Computed values

a tunnelling model on HSE06+SOC predicts that phosphorus substituted for germanium on the film side of the interface between amorphous Ti₀.₅₀(Si,Ge)0.50 and the Si₀.₅Ge₀.₅ substrate (sample 3, site 3, surrounded by 5 Ti and 2 Ge) has a log₁₀ of contact resistivity ρc in Ω-cm² of -8.49.
r²SCAN (VASP, on a learned potential's structure, cutoff ev: 450, mesh ang: 32, semicore: True) predicts that the S-decorated Ru (112̄1) grain boundary (interstitial sites 1 and 2 + loose substitutional site) has a segregation energy normalised per defect of -1.82 eV.
HSE gives Ge hopping along Si⁰-Ge(for Si³⁺)-O at a Si(001)/SiO2 interface, model A (entry 1: Si-Si 2.39 Å, Si-O-Si 118°) an E_mig of 1.04 eV.
r²SCAN (VASP, relaxed, cells: 2) gives silicon contacted by amorphous Ti₀.₅₀Si₀.₅₀ (sample 1) with Ga in place of Si at site 2 of plane 5 (4 neighboring Si atoms) a segregation energy E_seg from the bulk of -0.68 eV, a change in electron barrier height (ΔΦB,n) of 0.809 eV and an excess volume introduced by the dopant of 0.958 Å3.
r²SCAN predicts that As for Si in plane 4 (site 2, with 4 Si as neighbours) at a contact of amorphous Co0.50Si0.50 on Si, sample 2 has an excess volume introduced by the dopant of 2.50 Å3, a residual energy (dopant removed) of 0.00022 eV and a magnitude of the irreversible volume change left after dopant removal of 0.21 Å3.
the mean of r²SCAN and BEEF-vdW gives O₂ on bare (111)-oriented platinum an activation energy for O₂ dissociation of 0.00 eV, an O₂ dissociative adsorption energy E_ads of -1.98 eV and a WF before O₂ adsorption of 5.77 eV.
r²SCAN (VASP, cutoff ev: 650, free layers: 2, k points: 12, layers: 4, spin orbit: False) gives chemisorbed oxygen on Hf/Zr(0001) capped with one monolayer of Zr (+2% strain) an O chemisorption energy at 1/4 ML of -6.33 eV and an out-of-plane O vibration frequency at 1/4 monolayer of 431 cm^-1.
r²SCAN (our DFT code, on a learned potential's structure, mesh ang: 45) gives a Σ = 13 (134) tungsten grain boundary with H inserted into interstice 2 a segregation energy normalised per defect of -0.95 eV and a γGB of 1.95 J m⁻².
r²SCAN (our DFT code, four layers) predicts that oxygen adsorbed on a single atomic layer of rhodium on iridium (111) subjected to +0.7% strain has an O chemisorption energy at 1/4 ML of -2.15 eV.
r²SCAN (VASP, relaxed, cells: 2) gives sulfur replacing silicon at site 4 (surrounded by 1 Co and 4 Si) in atomic plane 2 of sample 2 of an amorphous Co₀.₅₀Si₀.₅₀ contact on silicon a segregation energy E_seg from the bulk of -1.77 eV, a change in electron barrier height (ΔΦB,n) of -0.450 eV and an excess volume introduced by the dopant of 5.67 Å3.
r²SCAN (VASP, free layers: 2, k points: 12, layers: 4) predicts that the +3.5%-strained Pt/Ir/Ru(0001) surface (one Pt layer) with adsorbed oxygen has an O chemisorption energy at 1/4 ML of -0.87 eV and an oxygen adsorption energy for the coverage step from 1/4 to 1/2 ML of -0.52 eV.
kinetic Monte Carlo on r²SCAN (VASP) gives chemisorbed oxygen on W(110) dosed at 300 K with 9.5 L of O₂ an oxygen coverage θO of 0.24 ML.